* monoclinic ordered Mg0.125Zn0.875O in #8, neutral oxygen-site vacancy: r²SCAN with the RPA's correction RPA-corrected oxygen vacancy formation energy 4.38 eV
* triclinic MoO4Sc in #2, neutral oxygen-site vacancy: r²SCAN with the RPA's correction RPA-corrected oxygen vacancy formation energy 5.29 eV